[r2SCAN] 4H-carborundum, initially P63mc, polymorph 1 (remark: doubtful: it includes the strain energy of another functional's geometry): energy relative to the R3m structure = 0.18 meV/atom
[PBE+U] As₄EuFe₄K (P4/mmm): volume = 20 Å³/atom
[WC] CdCoO₃ (P4/mmm): density of states within about 0.2 eV of the Fermi level = 0.559 states/eV per atom, spin polarisation near the Fermi level = -70.86 %, largest spin moment on one atom = 1.643 μB
[LDA] FeHfSc₂ (P4/mmm): computed band gap = 0.0 eV
[PBE+D3(BJ)] ordered Ge₀.₂Si₀.₈C (I-4m2), biaxially strained by +0.8% in the (001) plane: computed smallest direct gap = 1.630 eV
[MACE-MPA-0+D3(BJ) (machine-learned potential)] ordered InSe₀.₇₅S₀.₂₅ (P3m1), +2% biaxial (0001) strain at constant perpendicular cell length: energy relative to the unstrained cell = 6.678 meV/atom, mean in-plane stress, positive in tension = 1.730 GPa
[PBE] stannite Ag₂GeS₄Zn: hole mass (harmonic mean over directions) = 0.274 m_e
[optB88-vdW] NbSi (Cmmm): density of states within about 0.2 eV of the Fermi level = 0.551 states/eV per atom, mean Fermi velocity = 6.986 10⁵ m/s
[optB88-vdW] HfSe₂ (hafnium(IV) selenide) (Fm-3m) (remark: doubtful): density of states within about 0.2 eV of the Fermi level = 0.271 states/eV per atom, mean Fermi velocity = 4.954 10⁵ m/s
[PBEsol] KLaRu2O6 (Amm2), +4.5% biaxial strain in the (001) plane: longest distance from O to its first shell of neighbours = 2.095 Å, strain normal to the (001) plane = -4.367 %
[PBEsol] NiAuSn8 (C222), +2.4% biaxial strain in the (100) plane, other dimensions held: density of states within about 0.2 eV of the Fermi level = 0.421 states/eV per atom, energy relative to the unstrained cell = 11.76 meV/atom, mean in-plane stress, positive in tension = 3.103 GPa
[PBEsol] WSe2, sheet (remark: without LO-TO splitting): highest zone-center phonon = 310 cm-1